compound, space group, case, method, remark, spin-up residual resistivity (spin parallel to the initial moments) [μΩ-cm], spin-resolved residual resistivity for spin opposite to the starting magnetization [μΩ-cm]
Co2Si, "Pnma, orthorhombic", "randomly distributed Co vacancies, 12.0 per 100 lattice sites, or 18% of the Co sites, begun with parallel moments, atoms at rest, averaged over directions", LDA + Kubo-Greenwood on PBEsol geometries, "may be somewhat high, as the method gives the perfect crystal a resistivity too; the host has few or slow carriers, so it may be off severalfold; any ferromagnetism of this host is weak, and may not be real; a cell changed shape, which a film might not allow", 340, 350